Formula, Symmetry, System, Method, avg. NN distance rNN [Å], Average Pd-site bond length (12 nearest neighbors) [Å]
Pd2Pt2Al, C2/m, on the lattice of Ni2Pt2Al, GGA-PBEsol, 2.577, 2.631